When an O atom (bonded to 2 In and 2 Zn; 3.95 Å from the defect) at an O vacancy (charge +2; the missing O was bonded to 3 In; nearest metals In at 2.1 Å, In at 2.3 Å, In at 2.4 Å, In at 3.0 Å and In at 3.2 Å) in amorphous 5:1:6 indium-gallium-zinc oxide is calculated with r2SCAN (remark: such values missed their lab check; a learned potential made the glass), the ¹⁷O NMR quadrupolar coupling parameter C_Q is 6.04 MHz and the quadrupolar asymmetry is 0.18.

When an O atom (bonded to 4 In; 2.73 Å from the defect) at interstitial H (charge +1; as a hydroxyl; nearest metals Ga at 2.4 Å, In at 2.6 Å, In at 2.7 Å, Zn at 2.8 Å and In at 3.0 Å) in amorphous 3:1:1 indium-gallium-zinc oxide is calculated with LAK on r²SCAN geometries (remark: such values missed their lab check; a learned potential made the glass; the sign means little, as η is near 1), the ¹⁷O NMR quadrupolar coupling parameter C_Q is -2.04 MHz.